Calculated properties

compound & case & method & remark & result \\
\hline
non-crystalline In–Ga–Zn oxide with [In]:[Ga]:[Zn] = 2:3:1 & O atom (neighbours Ga at 1.81 Å (which has 3 O), Zn at 1.95 Å (4 O), In at 2.14 Å (5 O); 1.96 Å from the defect) at an O vacancy holding one H (charge +1; as H on metal; the missing O was bonded to 1 In, 2 Ga and 1 Zn; nearest metals Ga at 1.8 Å, Zn at 2.2 Å, In at 2.4 Å, Ga at 3.1 Å and Zn at 3.5 Å) & r2SCAN & not checked against measurements; a learned potential made the glass; includes a lasting rearrangement of the glass; without the cell's charged background, about 0.2 eV higher per unit of positive charge; with the core hole its sign may differ & O 1s BE shift (initial state only) vs. mean O BE of the defect-free film -0.19 eV; initial-state ΔBE(O 1s) vs. the same atom without the defect 0.38 eV \\
amorphous In-Ga-Zn oxide (In:Ga:Zn = 1:1:2) & O atom (bonded to 4 Zn; 3.08 Å from the defect) at an O vacancy (charge 0; the missing O was bonded to 2 Ga and 1 Zn; nearest metals Ga at 1.5 Å, Ga at 1.7 Å, Zn at 2.0 Å, Zn at 3.5 Å and Ga at 3.6 Å) & r2SCAN & not checked against measurements; a learned potential made the glass; with the core hole its sign may differ & O 1s BE shift (initial state only) vs. mean O BE of the defect-free film 0.15 eV; initial-state ΔBE(O 1s) vs. the same atom without the defect 0.14 eV \\
non-crystalline In–Ga–Zn oxide with [In]:[Ga]:[Zn] = 3:2:1 & O atom (bonded to 1 In, 1 Ga and 2 Zn; 3.30 Å from the defect) at an O vacancy holding one H (charge -1; as H on metal; the missing O was bonded to 2 In, 1 Ga and 1 Zn; nearest metals Zn at 1.8 Å, Ga at 2.0 Å, In at 2.2 Å, In at 2.6 Å and In at 3.3 Å) & r2SCAN & not checked against measurements; a learned potential made the glass; it may ionize in a larger cell; metals trap two of the electrons, and in HSE06 such forms are almost never as stable as charge +1; includes a lasting rearrangement of the glass; without the cell's charged background, about 0.2 eV higher per unit of positive charge; with the core hole its sign may differ & O 1s BE shift (initial state only) vs. mean O BE of the defect-free film 0.67 eV; initial-state ΔBE(O 1s) vs. the same atom without the defect 0.16 eV \\
amorphous Ga-Zn oxide (Ga:Zn = 5:1) & O atom (neighbours Ga at 1.79 Å (which has 4 O), Ga at 1.91 Å (5 O), Ga at 2.01 Å (4 O); 2.52 Å from the defect) at interstitial H (charge -1; as H on metal; nearest metals Ga at 1.6 Å, Ga at 2.3 Å, Ga at 2.6 Å, Ga at 3.0 Å and Ga at 3.2 Å) & r2SCAN & not checked against measurements; a learned potential made the glass; usually not the lowest form at this charge; without the cell's charged background, about 0.2 eV higher per unit of positive charge; with the core hole its sign may differ & O 1s BE shift (initial state only) vs. mean O BE of the defect-free film -0.41 eV; initial-state ΔBE(O 1s) vs. the same atom without the defect -0.52 eV \\
non-crystalline In–Ga–Zn oxide with [In]:[Ga]:[Zn] = 1:4:1 & O atom (bonded to 1 In, 1 Ga and 1 Zn; 2.91 Å from the defect) at an O vacancy holding one H (charge -1; as H on metal; the missing O was bonded to 3 Ga; nearest metals Ga at 1.7 Å, Ga at 1.7 Å, Ga at 1.7 Å, Ga at 3.5 Å and Ga at 3.7 Å) & r2SCAN & not checked against measurements; a learned potential made the glass; metals trap two of the electrons, and in HSE06 such forms are almost never as stable as charge +1; without the cell's charged background, about 0.2 eV higher per unit of positive charge; with the core hole its sign may differ & O 1s BE shift (initial state only) vs. mean O BE of the defect-free film -1.15 eV; initial-state ΔBE(O 1s) vs. the same atom without the defect -0.05 eV \\
non-crystalline In–Ga–Zn oxide with [In]:[Ga]:[Zn] = 2:1:1 & O atom (bonded to 1 In, 1 Ga and 1 Zn; 3.53 Å from the defect) at an O vacancy with one H 3.7 Å away (charge -1; as H on metal; the missing O was bonded to 1 In, 1 Ga and 1 Zn; the metals nearest to the vacant site are In at 2.2 Å, In at 2.6 Å, Ga at 3.3 Å, Zn at 3.6 Å and Ga at 3.8 Å) & r2SCAN & not checked against measurements; a learned potential made the glass; it may ionize in a larger cell; metals trap two of the electrons, and in HSE06 such forms are almost never as stable as charge +1; includes a lasting rearrangement of the glass; without the cell's charged background, about 0.2 eV higher per unit of positive charge; with the core hole its sign may differ & O 1s BE shift (initial state only) vs. mean O BE of the defect-free film -0.32 eV; initial-state ΔBE(O 1s) vs. the same atom without the defect -0.04 eV \\
amorphous In-Zn oxide (In:Zn = 1:5) & O atom (bonded to 4 Zn; 3.83 Å from the defect) at interstitial H (charge -1; as a hydroxyl; nearest metals Zn at 2.0 Å, Zn at 2.3 Å, Zn at 2.5 Å, Zn at 2.5 Å and Zn at 2.8 Å) & r2SCAN & not checked against measurements; a learned potential made the glass; it may ionize in a larger cell; metals trap two of the electrons, and in HSE06 such forms are almost never as stable as charge +1; without the cell's charged background, about 0.2 eV higher per unit of positive charge; with the core hole its sign may differ & O 1s BE shift (initial state only) vs. mean O BE of the defect-free film 0.18 eV; initial-state ΔBE(O 1s) vs. the same atom without the defect 0.08 eV \\
amorphous In-Ga mixed oxide with a molar In-to-Ga ratio of 2:1 & O atom (bonded to 1 In and 3 Ga; 2.68 Å from the defect) at an O vacancy holding two H (charge 0; as two H on metals; the missing O was bonded to 1 In and 2 Ga; nearest metals Ga at 2.0 Å, Ga at 2.1 Å, In at 2.4 Å, In at 2.9 Å and Ga at 3.6 Å) & r2SCAN & not checked against measurements; a learned potential made the glass; with the core hole its sign may differ & O 1s BE shift (initial state only) vs. mean O BE of the defect-free film 0.75 eV; initial-state ΔBE(O 1s) vs. the same atom without the defect 0.02 eV \\
amorphous InGaZnO$_4$ & O atom (bonded to 1 In, 1 Ga and 2 Zn; 3.69 Å from the defect) at interstitial H (charge +1; as a hydroxyl; nearest metals Ga at 2.5 Å, Ga at 2.5 Å, In at 2.8 Å, In at 2.8 Å and Ga at 3.2 Å) & r2SCAN & not checked against measurements; a learned potential made the glass; includes a lasting rearrangement of the glass; without the cell's charged background, about 0.2 eV higher per unit of positive charge; with the core hole its sign may differ & O 1s BE shift (initial state only) vs. mean O BE of the defect-free film 0.15 eV; initial-state ΔBE(O 1s) vs. the same atom without the defect 0.11 eV \\
amorphous In-Zn mixed oxide with a molar In-to-Zn ratio of 1:2 & O atom (of a hydroxyl; neighbours Zn at 1.93 Å (which has 4 O), In at 2.27 Å (7 O), Zn at 2.36 Å (5 O); H at 0.986 Å; 0.99 Å from the defect) at interstitial H (charge -1; as a hydroxyl; nearest metals Zn at 2.2 Å, Zn at 2.4 Å, Zn at 2.5 Å, In at 2.7 Å and In at 2.7 Å) & r2SCAN & not checked against measurements; a learned potential made the glass; metals trap two of the electrons, and in HSE06 such forms are almost never as stable as charge +1; includes a lasting rearrangement of the glass; without the cell's charged background, about 0.2 eV higher per unit of positive charge; with the core hole its sign may differ & O 1s BE shift (initial state only) vs. mean O BE of the defect-free film 0.00 eV; initial-state ΔBE(O 1s) vs. the same atom without the defect 0.06 eV \\
amorphous In$_2$O$_3$ & O atom (neighbours In at 2.11 Å (which has 6 O), In at 2.11 Å (6 O), In at 2.27 Å (6 O), In at 2.64 Å (6 O)), defect-free, quenched sample 5 & r2SCAN & not checked against measurements; a learned potential made the glass & O 1s BE shift (initial state only) vs. mean O BE of the defect-free film 0.01 eV \\
amorphous In-Ga mixed oxide with a molar In-to-Ga ratio of 1:5 & O atom (bonded to 1 In and 2 Ga; 3.74 Å from the defect) at an O vacancy holding two H (charge 0; as two H on metals; the missing O was bonded to 1 In and 2 Ga; nearest metals Ga at 1.6 Å, Ga at 2.1 Å, In at 2.4 Å, Ga at 3.2 Å and Ga at 3.6 Å) & r2SCAN & not checked against measurements; a learned potential made the glass; with the core hole its sign may differ & O 1s BE shift (initial state only) vs. mean O BE of the defect-free film 0.01 eV; initial-state ΔBE(O 1s) vs. the same atom without the defect -0.07 eV \\
amorphous In-Zn mixed oxide with a molar In-to-Zn ratio of 5:1 & O atom (bonded to 4 In; 3.71 Å from the defect) at an O vacancy (charge 0; the missing O was bonded to 2 In and 1 Zn; nearest metals In at 1.2 Å, In at 2.1 Å, Zn at 2.2 Å, Zn at 3.1 Å and In at 3.4 Å) & r2SCAN & not checked against measurements; a learned potential made the glass; with the core hole its sign may differ & O 1s BE shift (initial state only) vs. mean O BE of the defect-free film -0.25 eV; initial-state ΔBE(O 1s) vs. the same atom without the defect 0.09 eV \\
non-crystalline In–Ga–Zn oxide with [In]:[Ga]:[Zn] = 3:1:2 & O atom (bonded to 3 In and 1 Zn; 2.86 Å from the defect) at an O vacancy with one H 2.8 Å away (charge -1; as H on metal; the missing O was bonded to 1 In, 1 Ga and 2 Zn; the metals nearest to the vacant site are Ga at 1.5 Å, In at 1.8 Å, Zn at 2.7 Å, Zn at 2.9 Å and Zn at 3.0 Å) & r2SCAN & not checked against measurements; a learned potential made the glass; it may ionize in a larger cell; metals trap two of the electrons, and in HSE06 such forms are almost never as stable as charge +1; without the cell's charged background, about 0.2 eV higher per unit of positive charge; with the core hole its sign may differ & O 1s BE shift (initial state only) vs. mean O BE of the defect-free film -0.24 eV; initial-state ΔBE(O 1s) vs. the same atom without the defect -0.20 eV \\
non-crystalline In–Ga–Zn oxide with [In]:[Ga]:[Zn] = 1:3:6 & O atom (bonded to 1 Ga and 2 Zn; to 1 Ga and 3 Zn without the defect; 2.72 Å from the defect) at an O vacancy holding one H (charge -1; as H on metal; the missing O was bonded to 1 Ga and 3 Zn; nearest metals Zn at 1.7 Å, Ga at 1.8 Å, Zn at 2.1 Å, Zn at 2.1 Å and Ga at 3.4 Å) & r2SCAN & not checked against measurements; a learned potential made the glass; it may ionize in a larger cell; metals trap two of the electrons, and in HSE06 such forms are almost never as stable as charge +1; without the cell's charged background, about 0.2 eV higher per unit of positive charge; with the core hole its sign may differ & O 1s BE shift (initial state only) vs. mean O BE of the defect-free film -0.34 eV; initial-state ΔBE(O 1s) vs. the same atom without the defect -0.41 eV \\
non-crystalline In–Ga–Zn oxide with [In]:[Ga]:[Zn] = 2:1:3 & O atom (bonded to 1 In and 3 Zn; 2.65 Å from the defect) at an O vacancy holding one H (charge -1; as H on metal; the missing O was bonded to 2 In and 2 Zn; nearest metals Zn at 1.7 Å, In at 1.8 Å, Zn at 2.0 Å, In at 2.4 Å and In at 3.5 Å) & r2SCAN & not checked against measurements; a learned potential made the glass; it may ionize in a larger cell; metals trap two of the electrons, and in HSE06 such forms are almost never as stable as charge +1; without the cell's charged background, about 0.2 eV higher per unit of positive charge; with the core hole its sign may differ & O 1s BE shift (initial state only) vs. mean O BE of the defect-free film 0.16 eV; initial-state ΔBE(O 1s) vs. the same atom without the defect 0.02 eV \\
amorphous In-Ga mixed oxide with a molar In-to-Ga ratio of 1:1 & O atom (bonded to 3 In and 1 Ga; 3.31 Å from the defect) at an O vacancy holding one H (charge -1; as H on metal; the missing O was bonded to 2 In and 2 Ga; nearest metals Ga at 1.9 Å, In at 2.1 Å, In at 2.2 Å, Ga at 2.3 Å and Ga at 3.6 Å) & r2SCAN & not checked against measurements; a learned potential made the glass; metals trap two of the electrons, and in HSE06 such forms are almost never as stable as charge +1; without the cell's charged background, about 0.2 eV higher per unit of positive charge; with the core hole its sign may differ & O 1s BE shift (initial state only) vs. mean O BE of the defect-free film 0.17 eV; initial-state ΔBE(O 1s) vs. the same atom without the defect -0.14 eV \\
amorphous Ga-Zn mixed oxide with a molar Ga-to-Zn ratio of 1:5 & O atom (bonded to 4 Zn; 3.93 Å from the defect) at interstitial H (charge +1; as a hydroxyl; nearest metals Zn at 2.4 Å, Ga at 2.5 Å, Zn at 2.6 Å, Ga at 2.6 Å and Zn at 2.8 Å) & r2SCAN & not checked against measurements; a learned potential made the glass; without the cell's charged background, about 0.2 eV higher per unit of positive charge; with the core hole its sign may differ & O 1s BE shift (initial state only) vs. mean O BE of the defect-free film -0.13 eV; initial-state ΔBE(O 1s) vs. the same atom without the defect 0.04 eV \\
amorphous In-Ga oxide (In:Ga = 3:1) & O atom (bonded to 4 In; 3.19 Å from the defect) at an O vacancy (charge 0; the missing O was bonded to 3 In; nearest metals In at 1.6 Å, In at 2.2 Å, In at 2.6 Å, In at 2.8 Å and Ga at 3.0 Å) & r2SCAN & not checked against measurements; a learned potential made the glass; with the core hole its sign may differ & O 1s BE shift (initial state only) vs. mean O BE of the defect-free film 0.28 eV; initial-state ΔBE(O 1s) vs. the same atom without the defect 0.22 eV \\
non-crystalline In–Ga–Zn oxide with [In]:[Ga]:[Zn] = 4:1:1 & O atom (bonded to 4 In; 2.77 Å from the defect) at an O vacancy holding one H (charge +1; as H on metal; the missing O was bonded to 3 In and 1 Zn; nearest metals In at 2.2 Å, In at 2.3 Å, Zn at 2.5 Å, In at 2.6 Å and Ga at 3.3 Å) & r2SCAN & not checked against measurements; a learned potential made the glass; without the cell's charged background, about 0.2 eV higher per unit of positive charge; with the core hole its sign may differ & O 1s BE shift (initial state only) vs. mean O BE of the defect-free film 0.04 eV; initial-state ΔBE(O 1s) vs. the same atom without the defect 0.20 eV \\
non-crystalline In–Ga–Zn oxide with [In]:[Ga]:[Zn] = 3:1:1 & O atom (bonded to 4 In; 2.62 Å from the defect) at an O vacancy holding one H (charge +1; as H on metal; the missing O was bonded to 2 In and 2 Zn; nearest metals Zn at 1.5 Å, In at 2.2 Å, In at 2.3 Å, Zn at 2.3 Å and Zn at 3.4 Å) & r2SCAN & not checked against measurements; a learned potential made the glass; without the cell's charged background, about 0.2 eV higher per unit of positive charge; with the core hole its sign may differ & O 1s BE shift (initial state only) vs. mean O BE of the defect-free film -0.14 eV; initial-state ΔBE(O 1s) vs. the same atom without the defect -0.25 eV \\
amorphous In-Zn oxide (In:Zn = 1:3) & O atom (bonded to 2 In and 1 Zn; 3.46 Å from the defect) at interstitial H (charge -1; as a hydroxyl; nearest metals In at 2.5 Å, Zn at 2.5 Å, Zn at 2.6 Å, Zn at 2.6 Å and Zn at 2.7 Å) & r2SCAN & not checked against measurements; a learned potential made the glass; it may ionize in a larger cell; metals trap two of the electrons, and in HSE06 such forms are almost never as stable as charge +1; includes a lasting rearrangement of the glass; without the cell's charged background, about 0.2 eV higher per unit of positive charge; with the core hole its sign may differ & O 1s BE shift (initial state only) vs. mean O BE of the defect-free film -0.43 eV; initial-state ΔBE(O 1s) vs. the same atom without the defect -0.16 eV \\
amorphous Ga-Zn oxide (Ga:Zn = 1:1) & O atom (bonded to 4 Zn; 3.10 Å from the defect) at an O vacancy holding one H (charge -1; as H on metal; the missing O was bonded to 1 Ga and 3 Zn; nearest metals Ga at 1.8 Å, Zn at 2.6 Å, Zn at 2.6 Å, Zn at 2.7 Å and Ga at 2.8 Å) & r2SCAN & not checked against measurements; a learned potential made the glass; metals trap two of the electrons; includes a lasting rearrangement of the glass; without the cell's charged background, about 0.2 eV higher per unit of positive charge; with the core hole its sign may differ & O 1s BE shift (initial state only) vs. mean O BE of the defect-free film -0.27 eV; initial-state ΔBE(O 1s) vs. the same atom without the defect 0.05 eV \\
non-crystalline In–Ga–Zn oxide with [In]:[Ga]:[Zn] = 1:2:1 & O atom (of a hydroxyl; neighbours Ga at 2.03 Å (which has 5 O), Zn at 2.04 Å (4 O), In at 2.16 Å (6 O); H at 0.994 Å; 0.99 Å from the defect) at interstitial H (charge +1; as a hydroxyl; nearest metals Zn at 2.4 Å, Ga at 2.5 Å, In at 2.7 Å, Zn at 2.8 Å and Zn at 2.9 Å) & r2SCAN & not checked against measurements; a learned potential made the glass; without the cell's charged background, about 0.2 eV higher per unit of positive charge; with the core hole its sign may differ & O 1s BE shift (initial state only) vs. mean O BE of the defect-free film 1.14 eV; initial-state ΔBE(O 1s) vs. the same atom without the defect 1.01 eV \\